Computed values

At the r2SCAN level, F in an interstitial position (F_{i}) in indium gallium zinc oxide (ZnInGaO4) (R3m) shows a shortest F–Ga separation, defect charge 0 of 1.93 angstrom and a shortest F–Ga separation, defect charge -1 of 2.00 angstrom.